Calculated properties

When SrAl2Si2 (space group P-3m1, #164) is calculated with r2SCAN meta-GGA, the root-mean-square Fermi velocity is 3.88 10⁵ m/s, the plasma frequency along a is 1.37 eV, the plasma frequency along b is 1.37 eV and the plasma frequency along c is 0.71 eV.

We ran r2SCAN meta-GGA on Mg6TlIn3 (space group P21/m) and found that its root-mean-square Fermi velocity is 9.92 10⁵ m/s, its plasma frequency along a is 6.44 eV, its plasma frequency along b is 6.85 eV and its plasma frequency along c is 5.95 eV.

When HfGe (space group Pnma, #62) is calculated with r2SCAN meta-GGA, the root-mean-square Fermi velocity is 5.26 10⁵ m/s, the plasma frequency along a is 2.44 eV, the plasma frequency along b is 2.66 eV and the plasma frequency along c is 2.58 eV.

We ran r2SCAN meta-GGA on Hf2S3 (space group C2/m, #12) and found that its root-mean-square Fermi velocity is 5.79 10⁵ m/s, its plasma frequency along a is 4.13 eV, its plasma frequency along b is 4.54 eV and its plasma frequency along c is 3.48 eV.

When MgAg3Sn (space group P2_1/m, #11) is calculated with r2SCAN meta-GGA, the root-mean-square Fermi velocity is 8.93 10⁵ m/s, the plasma frequency along a is 5.60 eV, the plasma frequency along b is 5.82 eV and the plasma frequency along c is 4.51 eV.

We ran r2SCAN meta-GGA on CaYAl4 (space group F-43m, #216) and found that its root-mean-square Fermi velocity is 5.39 10⁵ m/s, its plasma frequency along a is 4.33 eV, its plasma frequency along b is 4.33 eV and its plasma frequency along c is 4.33 eV.

When CaBeGe (space group P-6m2, #187) is calculated with r2SCAN meta-GGA, the root-mean-square Fermi velocity is 4.98 10⁵ m/s, the plasma frequency along a is 3.74 eV, the plasma frequency along b is 3.74 eV and the plasma frequency along c is 2.46 eV.

We ran r2SCAN meta-GGA on Sc2OsZn (space group P4/mmm) and found that its root-mean-square Fermi velocity is 5.44 10⁵ m/s, its plasma frequency along a is 4.42 eV, its plasma frequency along b is 4.42 eV and its plasma frequency along c is 5.32 eV.

We ran r2SCAN meta-GGA on Ruddlesden-Popper Sr2CoO4 and found that its root-mean-square Fermi velocity is 3.60 10⁵ m/s, its plasma frequency along a is 3.43 eV, its plasma frequency along b is 3.43 eV and its plasma frequency along c is 0.42 eV.

When ScIr2Si2 (space group I4/mmm, #139) is calculated with r2SCAN meta-GGA, the root-mean-square Fermi velocity is 5.51 10⁵ m/s, the plasma frequency along a is 3.91 eV, the plasma frequency along b is 3.91 eV and the plasma frequency along c is 5.44 eV.

We ran r2SCAN meta-GGA on LaAgSi2 (space group Cmcm, #63) and found that its root-mean-square Fermi velocity is 6.18 10⁵ m/s, its plasma frequency along a is 3.32 eV, its plasma frequency along b is 3.41 eV and its plasma frequency along c is 4.03 eV.

We ran r2SCAN meta-GGA on MoRu3 (space group P-6m2, #187) and found that its root-mean-square Fermi velocity is 5.22 10⁵ m/s, its plasma frequency along a is 7.35 eV, its plasma frequency along b is 7.35 eV and its plasma frequency along c is 6.34 eV.

When Cs4BaI5 (space group I4/m) is calculated with r2SCAN meta-GGA, the root-mean-square Fermi velocity is 3.43 10⁵ m/s, the plasma frequency along a is 1.54 eV, the plasma frequency along b is 1.54 eV and the plasma frequency along c is 2.04 eV.

When Pt2Te3 (space group R-3m, #166) is calculated with r2SCAN meta-GGA, the root-mean-square Fermi velocity is 6.91 10⁵ m/s, the plasma frequency along a is 4.15 eV, the plasma frequency along b is 4.15 eV, the plasma frequency along c is 2.44 eV and the mean plasma frequency within the layers in r2SCAN is 4.15 eV.

We ran r2SCAN meta-GGA on SrBi3O7 (space group Pnma, #62) and found that its root-mean-square Fermi velocity is 2.19 10⁵ m/s, its plasma frequency along a is 0.28 eV, its plasma frequency along b is 1.91 eV and its plasma frequency along c is 1.49 eV.

When MgRhP (space group P213) is calculated with r2SCAN meta-GGA, the root-mean-square Fermi velocity is 4.80 10⁵ m/s, the plasma frequency along a is 2.87 eV, the plasma frequency along b is 2.87 eV and the plasma frequency along c is 2.87 eV.